Computed values

ωB97M-V//ωB97X-D3(BJ) run on gas-phase dissociative ionization e⁻ + HfCp(OH)3 → HfCp(OH)2 + OH⁺ + 2 e⁻ (remark: not checked against measurements) finished: thermodynamic energy threshold E_thr at 0 K = 18.35 eV
transition-state theory on HSE06-D3(BJ)//r2SCAN+rVV10 run on H-covered 4H-SiC(0001̄) with bilayer steps, apart from the reacting sites, reaction SiHCl3(g) → SiHCl2* + Cl* (dissociative adsorption) at two neighbouring atoms of a step's edge (bare Si and bare Si), 2.62 nm² cell (remark: r2SCAN+rVV10 missed its lab check on barriers; a lower path may exist; a spin crossing wasn't calculated; its electronic state is in doubt) finished: log10 of the rate coefficient in s⁻¹ for crossing the barrier out of the adsorbed state at 1100 °C = 11.5, log10 of the rate coefficient in s⁻¹ for crossing the barrier out of the adsorbed state at 1350 °C = 11.7, log10 of the rate coefficient in s⁻¹ for crossing the barrier out of the adsorbed state at 1600 °C = 11.8
ωB97M-V//ωB97X-D3(BJ) run on the gas-phase dissociation RhCp(SMe2)⁺ → RhCp⁺ + Me2S (remark: not checked against measurements) finished: ΔE of dissociation at 0 K = 2.00 eV
r2SCAN+rVV10 run on bare GaN(10-10), etch step CH2F2(g) → CH2F (on 1 N) + F (on 1 Ga) (CH2F2 breaking its C-F bond), 0.99 nm² cell finished: out-of-plane dipole change per cell with the reaction products still adsorbed (relative to the surface before reaction, positive outwards) = -0.33 e Å
HSE run on monoclinic hafnium(IV) oxide in P2₁/c, ruthenium interstitial, charge +1, spin 1/2, about Ci symmetry, nucleus: O with 4 Hf at 2.13 to 2.28 Å, 3.37 Å from the atom with the most spin, mean of 2 alike finished: isotropic ¹⁷O HFCC = -1.39 MHz, ¹⁷O anisotropic HFCC A_aniso (A∥ = A_iso + 2A_aniso) = -0.66 MHz, C_Q(¹⁷O) = -0.67 MHz, η_Q = 0.47, integrated spin magnetization in the atom's Voronoi volume = 0.004 electrons, spin-up minus spin-down p occupation in the atom's PAW sphere = 0.002 electrons
GGA-PBEsol run on cobalt-doped Hf₀.₅Zr₀.₅O₂, antipolar orthorhombic phase (Pbca), 6.25% of cation sites doped, 3.12% of oxygen sites vacant as compensation, stress-free, one quasi-random Hf15Zr15Co2O62 cell (remark: not checked against measurements) finished: relative energy with respect to the ferroelectric Pca2_1 phase = -11.6 meV per formula unit
RPBE-D3//r2SCAN+rVV10 run on pyridine adsorbed on hydroxylated rutile SnO2(110), with 4.7 terminal OH and 4.7 bridging OH per nm², coverage 0.78 per nm², intact (remark: not checked against measurements; depends on the slab's thickness) finished: ΔE_ads (negative means binding) = -0.66 eV
r2SCAN+rVV10 run on hydroxylated ZrO₂ (monoclinic) (1̄11), 4.5 bridging OH/nm^2, reaction O-H* + Zr(NEtMe)4 → O-Zr(NEtMe)3* + HNEtMe (first ligand exchange), 1.33 nm² cell (remark: crowded by its periodic images) finished: transition-state interatomic distance of the H–N bond made in the reaction = 1.45 Å, transition-state interatomic distance of the Zr–O bond made in the reaction = 2.79 Å, transition-state interatomic distance of the O–H bond broken in the reaction = 1.09 Å, transition-state interatomic distance of the Zr–N bond broken in the reaction = 2.29 Å, lower bound on the size of the imaginary frequency along the reaction coordinate at the TS = 175 cm⁻¹
r²SCAN run on amorphous In-Ga-Zn oxide (In:Ga:Zn = 2:1:1), O atom (bonded to 3 In and 1 Zn; to 2 In, 1 Ga and 1 Zn without the defect; 2.71 Å from the defect) at an O vacancy (charge +2; the missing O was bonded to 3 In and 1 Zn; nearest metals In at 2.2 Å, In at 2.2 Å, In at 2.4 Å, Zn at 2.9 Å and In at 3.6 Å) (remark: not checked against measurements; a learned potential made the glass; includes a lasting rearrangement of the glass; without the cell's charged background, about 0.2 eV higher per unit of positive charge; with the core hole its sign may differ) finished: O 1s binding energy shift without final-state effects, relative to the O average in the defect-free film = 0.03 eV, O 1s BE shift (initial state only, same atom, defective minus pristine) = -0.35 eV
harmonic transition-state theory on r2SCAN+rVV10//rev-vdW-DF2 run on elementary step cyclo[C(CH₂)CHCHCHCH]* → cyclo[C(CH₂)CCHCHCH]* + H* on ScSi(010) (Sc/Si termination, lattice parameters c < a < b) (remark: the same calculation in rev-vdW-DF2 missed its lab check on barriers) finished: log10 of the rate constant of the forward reaction in s⁻¹ at 200 °C = -3.3, log10 of the rate constant of the forward reaction in s⁻¹ at 300 °C = -0.5, log10 of the rate constant of the forward reaction in s⁻¹ at 400 °C = 1.5, common logarithm of the rate constant of the back reaction in s⁻¹ per site, at 300 °C and unit coverages = 3.4, reactive sticking coefficient at 300 °C (log10) = 0.0
scalar-relativistic r2SCAN run on an isolated pair of neutral Al and Pt atoms, lowest electronic state found, positive if the Pt end is positive finished: permanent dipole moment (PDM) at R = 0.25 Å = -2.57 D, permanent dipole moment (PDM) at R = 0.3 Å = -4.13 D, permanent dipole moment (PDM) at R = 0.35 Å = -3.15 D, permanent dipole moment (PDM) at R = 0.4 Å = -0.70 D, permanent dipole moment (PDM) at R = 0.45 Å = 0.06 D, permanent dipole moment (PDM) at R = 0.5 Å = 0.16 D
HSE06 on r2SCAN geometries run on In-Ga-Zn oxide (amorphous, 2:1:2 metal atomic ratio), O atom (bonded to 1 In, 1 Ga and 1 Zn; 3.01 Å from the defect) at an O vacancy (charge 0; the missing O was bonded to 1 In, 1 Ga and 1 Zn; nearest metals Ga at 1.5 Å, Zn at 1.6 Å, In at 2.2 Å, Zn at 3.3 Å and Zn at 3.4 Å) (remark: such values missed their lab check; a learned potential made the glass) finished: electric quadrupole coupling constant C_Q of the O-17 nucleus = 4.77 MHz
RPBE run on H₂O₂ on clean Co(0001), coverage 1.19 per nm², intact (remark: at best metastable, as a reacted form is lower in r2SCAN+rVV10) finished: shortest bond length between an O atom of the adsorbate and an Co atom of the surface = 2.27 Å
r2SCAN-D4//ωB97X-D3(BJ) run on the gas-phase ion-pair formation e⁻ + SnMeI → SnI⁺ + CH3⁻ + e⁻ (remark: not checked against measurements) finished: thermodynamic energy threshold E_thr at 0 K = 9.28 eV
transition-state theory with Eckart tunneling on ωB97M-V//ωB97X-D3(BJ) run on gas-phase proton-transfer reaction TiCl₄ + CH₃OH → Ti(CH₃O)Cl₃ + HCl (remark: this method missed its lab check on rates) finished: decadic logarithm of the fraction of reactive collisions in the infinite-pressure limit at 100 °C = -7.0, decadic logarithm of the fraction of reactive collisions in the infinite-pressure limit at 200 °C = -6.5, decadic logarithm of the fraction of reactive collisions in the infinite-pressure limit at 300 °C = -6.1, decadic logarithm of the fraction of reactive collisions in the infinite-pressure limit at 400 °C = -5.8
LDA on r2SCAN geometries run on InP (indium monophosphide) in P6₃mc, T2 (I3) stacking fault on (0001) finished: electron potential energy discontinuity at the fault, positive if higher on the cation-face side = -0.017 eV
scalar-relativistic r2SCAN run on neutral Mo atom interacting with a neutral Pd atom in vacuum, lowest electronic state found, spin-unrestricted finished: ⟨S²⟩ at 0.3 Å = 0.00, ⟨S²⟩ at 0.35 Å = 2.02, ⟨S²⟩ at 0.4 Å = 0.00, ⟨S²⟩ at 0.45 Å = 2.28, ⟨S²⟩ at 0.5 Å = 12, ⟨S²⟩ at 0.6 Å = 6.27
r2SCAN+rVV10 run on perovskite cell of 4 SrTiO₃ units with co-substitution of 1 Ti by Y and 1 O by F, lowest arrangement found, stress-free, space group P1, pseudocubic axes a ≤ b ≤ c (remark: not checked against measurements; the cell is polar, so this may be a frozen ferroelectric's response; omits the quantum motion that keeps real SrTiO3 non-polar; includes local shifts around the defects) finished: ionic polarization calculated from formal charges = 12.6 μC cm⁻²
ωB97M-V//ωB97X-D3(BJ) run on the gas-phase dissociation Ni(CO)(PMe3)⁺ → Ni(PMe3)⁺ + CO (remark: not checked against measurements; far from the other functionals; the double hybrid and the other functionals disagree) finished: ΔE of dissociation at 0 K = 1.37 eV
LAK on r2SCAN geometries run on In-Ga-Zn oxide (amorphous, 3:1:2 metal atomic ratio), In atom (bonded to 5 O; to 6 O without the defect; 2.48 Å from the defect) at an O vacancy holding two H (charge +2; as one H on metal and a hydroxyl; the missing O was bonded to 2 In and 1 Ga; nearest metals In at 2.1 Å, In at 2.4 Å, Ga at 2.4 Å, Ga at 3.2 Å and Zn at 3.5 Å) (remark: such values missed their lab check, which had only other elements; a learned potential made the glass; the sign means little, as η is near 1) finished: ¹¹⁵In NMR quadrupolar coupling parameter C_Q = -257 MHz
rev-vdW-DF2//r2SCAN+rVV10 run on fluorinated anatase TiO₂(101) at an F density of 10.3 per nm², reaction Ti(CH3)2* + F* + CH4(g) → Ti(CH3)3* + HF(g) at a top Ti atom (originally bonded to 4 O and 2 F), 1.16 nm² cell (remark: not checked against measurements; a state may be metastable) finished: ligand uptake energy (negative = exothermic) = 3.67 eV
GGA-PBEsol run on wurtzite-type GaN with scandium on 16.7% of the cation sites, filling adjoining basal planes sequentially, stress-free, Ga40Sc8N48 cell (remark: not checked against measurements) finished: basal-plane static dielectric constant at fixed strain = 10.89, ε_∥(0) for E ∥ c at fixed strain = 11.85
HSE run on polar orthorhombic (Pca21) ZrO2 with Ta on 12.5% of the cation sites and compensating vacancies on 3.12% of the cation sites, stress-free, one quasi-random Zr27Ta4O64 cell, single domain, axis 1 the long one and 3 along the polarization as counted from fluorite (remark: not checked against measurements) finished: elastic stiffness C44 = 79 GPa, elastic stiffness C55 = 74 GPa, elastic stiffness C66 = 112 GPa
RPBE run on indium at the (101̄2)[12̄10] symmetric tilt grain boundary in hcp ruthenium, one solute atom per 0.69 nm² (remark: only its sign in r2SCAN was checked against measurements) finished: Rice-Wang change in work of separation per solute atom, solute left in its as-cleaved position (negative if embrittling) = -0.71 eV